Simulation summary

r2SCAN gives AgBiF4 (P4/mmm) a distance between the nearest bismuth and fluorine atoms of 2.38 Å and a distance between the nearest silver and fluorine atoms of 2.54 Å.
r2SCAN gives ordered CuIn₀.₅Al₀.₅Se₁.₅S₀.₅ (No. 1) a distance between the nearest copper and sulfur atoms of 2.27 Å, a distance between the nearest aluminum and sulfur atoms of 2.28 Å, a distance between the nearest aluminum and selenium atoms of 2.40 Å and a distance between the nearest indium and sulfur atoms of 2.51 Å.
r2SCAN gives Al₂Ga₃La₃O₁₄Sn (No. 150) a distance between the nearest aluminum and oxygen atoms of 1.74 Å, a distance between the nearest gallium and oxygen atoms of 1.84 Å, a distance between the nearest tin and oxygen atoms of 2.06 Å and a distance between the nearest lanthanum and oxygen atoms of 2.44 Å.
r2SCAN predicts that antifluorite Ir₂P has a distance between the nearest iridium and phosphorus atoms of 2.40 Å.